r2SCAN on r2SCAN+rVV10 geometries run on bare Mo(110) surface, C atom (in C6H13S; bonded to 2 H, C and S) of reacted HexSH (split into C6H13S (on Mo) and H (on Mo)), surface coverage 0.89 nm⁻² (remark: other products may be lower) finished: ground-state q_Bader(C) = -0.08 e, final-state partial charge on C from Bader analysis, including the charge of the core hole = -1.06 e, core-hole-induced increase in the adsorbate's Bader electron count (overestimates CT) = 0.75
r2SCAN on r2SCAN+rVV10 geometries run on 0.25 ML O(fcc)/Ir(111)-(2×2), C atom (bonded to H, 2 C and Ru; one of 7 alike) of intact adsorbed Ru(EtCp)2, surface coverage 0.98 nm⁻² (remark: partly dissociated, with a bond stretched by over 18%; the hole is probably overscreened in this small cell) finished: final-state partial charge on C from Bader analysis, including the charge of the core hole = -1.25 e, core-hole-induced increase in the adsorbate's Bader electron count (overestimates CT) = 0.51
r2SCAN on r2SCAN+rVV10 geometries run on bare Ru(0001), C atom (in C10H24N3W; bonded to N and 3 C; one of 2 alike) of reacted W(NtBu)2(NMe2)2 (split into C10H24N3W (on Ru) and C2H6N (on Ru)), coverage 0.63 per nm² (remark: other products may be lower) finished: ground-state q_Bader(C) = 0.43 e, final-state partial charge on C from Bader analysis, including the charge of the core hole = -0.69 e, core-hole-induced increase in the adsorbate's Bader electron count (overestimates CT) = 0.66, spread of initial-state C 1s binding-energy shifts over like sites (maximum minus minimum) = 0.06 eV
r2SCAN on r2SCAN+rVV10 geometries run on SiO2(101) (α-cristobalite, single SiOH: 4.9 nm⁻²), C atom (in C9H17N2O3Zr; bonded to H, 2 C and Zr; one of 5 alike) of the adsorbed product of the step O-Zr(C5H5)(NMe2)2* + O3 → O-Zr(C5H5)(NMe2)(NMeCH2-OOOH)* (earlier: ZrCp(NMe2)3 binds at O-H and loses NMe2 as HNMe2), surface coverage 0.61 nm⁻² (remark: the product may have lower forms) finished: ground-state q_Bader(C) = -0.24 e, final-state partial charge on C from Bader analysis, including the charge of the core hole = -1.28 e, core-hole-induced increase in the adsorbate's Bader electron count (overestimates CT) = 0.11, spread of initial-state C 1s binding-energy shifts over like sites (maximum minus minimum) = 0.09 eV
r2SCAN on r2SCAN+rVV10 geometries run on bare α-Al2O3(0001), C atom (bonded to 3 H and C; C-C 1.52 Å; one of 3 alike) of intact adsorbed W(NtBu)2(NMe2)2, coverage 0.73 per nm² finished: ground-state q_Bader(C) = 0.04 e, final-state partial charge on C from Bader analysis, including the charge of the core hole = -1.10 e, core-hole-induced increase in the adsorbate's Bader electron count (overestimates CT) = 0.15, spread of initial-state C 1s binding-energy shifts over like sites (maximum minus minimum) = 0.38 eV
r2SCAN on r2SCAN+rVV10 geometries run on bare TiN(100), C atom (bonded to H and 2 C; one of 3 alike) of intact adsorbed (benzene)(1,3-cyclohexadiene)ruthenium, coverage 0.86 per nm² (remark: partly dissociated, with a bond stretched by over 18%) finished: ground-state q_Bader(C) = -0.10 e, final-state partial charge on C from Bader analysis, including the charge of the core hole = -1.26 e, core-hole-induced increase in the adsorbate's Bader electron count (overestimates CT) = 0.96, spread of initial-state C 1s binding-energy shifts over like sites (maximum minus minimum) = 0.35 eV
r2SCAN on r2SCAN+rVV10 geometries run on aminated monoclinic HfO2(001), with 3.8 bridging NH2 and 3.8 bridging OH per nm², C atom (in C2H3O2; bonded to 3 H and C) of reacted acetic acid (split into C2H3O2 (on Hf) and H (on N)), coverage 0.95 per nm² (remark: the surface is metastable, as it has a lower form; other products may be lower) finished: ground-state q_Bader(C) = 0.01 e, final-state partial charge on C from Bader analysis, including the charge of the core hole = -1.12 e, core-hole-induced increase in the adsorbate's Bader electron count (overestimates CT) = 0.13
r2SCAN on r2SCAN+rVV10 geometries run on bare Si(100), with buckled dimers (p(2×2)), C atom (bonded to H and C, and to Si of the surface; one of 2 alike) of intact adsorbed C2H2, coverage 0.85 per nm² (remark: less sure, as electrons probably drifted into a level that the hole pulls down) finished: final-state partial charge on C from Bader analysis, including the charge of the core hole = -1.43 e, core-hole-induced increase in the adsorbate's Bader electron count (overestimates CT) = 0.50
r2SCAN run on 4H-silicon carbide, W_i defect, 4H host, defect charge +2 finished: QTAIM charge of a single C atom 2.1 Å away from the defect centre = -2.32 e, partial charge q from Bader analysis of one C atom 2.2 Å away from the defect center, the lower in signed value of 2 types there = -2.57 e, net Bader charge of one carbon atom located 2.2 Å from the center of the defect, for the higher-valued of 2 kinds of site there = -2.50 e, QTAIM charge of a single Si atom 2.2 Å away from the defect centre = 2.50 e, ⟨q_Bader⟩ over 2 Si atoms at 2.3 Å from the defect centre = 2.59 e, ⟨q_Bader⟩ over 2 C atoms at 2.3 Å from the defect centre = -2.58 e